the reaction CCHCHCHO* → CCHCCHO* + H* on Mo(321) by r²SCAN+rVV10//rev-vdW-DF2 (remark: not checked against measurements) → ΔE of reaction with adsorbates at infinite separation -0.45 eV
reaction Ru(Cp)* + O* → Ru(cyclo[CCHCHCHCH])* + OH* on Ru(10-11) by optB88-vdW//rev-vdW-DF2 (remark: this method puts whole depositions too far uphill) → ΔE of reaction with adsorbates at infinite separation 0.56 eV